DFT results

LaPtO4 (P-1); DFT (PBEsol); average DOS within approximately ±0.2 eV of the Fermi level: 0.567 states/eV per atom
Ca2TiBiO6 (R3); DFT (PBEsol); average DOS within approximately ±0.2 eV of the Fermi level: 0.345 states/eV per atom